Calculated properties

[DFT (PBEsol)] HgBeS2 (P3m1): elastic stiffness coefficient c13 = 50.14 GPa, elastic stiffness coefficient c33 = 182.9 GPa, elastic stiffness coefficient c44 = 28.53 GPa
[SevenNet-l3i5 (machine-learned potential)] In2GaAlN4 (P3m1): Hill shear modulus = 66.68 GPa, Young's modulus (Voigt–Reuss–Hill average) = 173.4 GPa, elastic stiffness coefficient c11 = 238.3 GPa, elastic stiffness coefficient c12 = 108.5 GPa, elastic stiffness coefficient c13 = 82.89 GPa, elastic stiffness coefficient c33 = 279.5 GPa
[HSE06@PBE] GaBP2 (R3m): calculated energy gap = 1.09 eV
[vdW-DF2] HfTi2VO8 (P-4m2): net spin moment = 0.08 Bohr magnetons per atom